| Formula | Symmetry | System | Method | Remark | Result |
|---|---|---|---|---|---|
| trigonal CsIrS2 | P-3m1 | - | SevenNet-l3i5 (machine-learned potential) | - | average volume per atom 23 Å³/atom |
| CuAgSrGe<sub>2</sub> | I-4m2, No. 119 | - | revTPSS | - | formation energy per atom -0.4 eV/atom |
| AlSc<sub>6</sub>N<sub>7</sub> | Immm, No. 71 | +1.6% equibiaxial strain in (001) | DFT (LDA) | doubtful: the gap is so narrow that the bands may be crossed or inverted | theoretical direct band gap 0.413 eV |
| Ba2Mn4PbGe3 | Amm2 | - | PBEsol+DMFT | - | largest local d moment surviving at long times in the paramagnet 2.629 μB; max. instantaneous d moment 3.059 μB |